Simulation summary

Calculations on CaGeO8S2 (R-3m) with PBEsol yield a formation energy of -1.7 eV per atom.
Calculations on Ag3Ga4Pt (R3) with HSE06 (remark: doubtful: it includes the strain energy of another functional's geometry) yield a formation energy of -0.2 eV per atom.
Calculations on Mg2O7Ta2 (Fd-3m) with PBEsol yield a formation energy of -2.8 eV per atom.
With r²SCAN, we obtain for Fe2Pt4SeS3 (Cm) a formation energy of -0.1 eV per atom.
With r²SCAN+SOC, we obtain for AgCuIn4 (C2/m) (remark: doubtful: it includes the strain energy of another functional's geometry) a formation energy of 0.0 eV per atom.
With HSE06, we obtain for WCo4Al (F-43m) (remark: doubtful) a formation energy of 0.1 eV per atom.
With HSE06, we obtain for BaHf2O6Sr (R3m) (remark: doubtful: it includes the strain energy of another functional's geometry) a formation energy of -3.5 eV per atom.
Calculations on NbMoB2 (Amm2) with mBEEF yield a formation energy of -0.6 eV per atom.
With PBEsol, we obtain for CIn2Ti6 (Fm-3m) a formation energy of -0.4 eV per atom.
Calculations on AgMgPd2 (Fm-3m) with optB88-vdW yield a formation energy of -0.5 eV per atom.
With SCAN, we obtain for La2FeNiO6 (R-3) (remark: doubtful: it includes the strain energy of another functional's geometry) a formation energy of -2.7 eV per atom.
Calculations on F6Ge4Se (R3) with rev-vdW-DF2 yield a formation energy of -1.8 eV per atom.
Calculations on Ge3Ni7Si (P-6m2) with PBEsol yield a formation energy of -0.4 eV per atom.
With r²SCAN, we obtain for La4NbO10Zr (Amm2) a formation energy of -3.5 eV per atom.
Calculations on Zr2PtS2Se4 (P3m1) with r²SCAN+D3(BJ) yield a formation energy of -1.3 eV per atom.
Calculations on FeS2Sc4Se (P2/m) with PBEsol yield a formation energy of -1.3 eV per atom.